Ca4PI5 in C2/m by r²SCAN+rVV10 shifted to the HSE06 gap -> onset of direct absorption at 1 per μm 2.99 eV, theoretical onset above band gap 0.08 eV, onset of direct absorption at 10 per μm 3.58 eV, direct absorption at 589 nm 0.00 per μm, efficiency of an ideal solar cell 0.5 μm thick by direct absorption 4.4 %
Cu2 I4 Li1 Na1 in I-42m by r²SCAN+rVV10 shifted to the HSE06 gap -> onset of direct absorption at 1 per μm 3.46 eV, theoretical onset above band gap 0.03 eV, onset of direct absorption at 10 per μm 4.36 eV, direct absorption at 589 nm 0.00 per μm, efficiency of an ideal solar cell 0.5 μm thick by direct absorption 1.4 %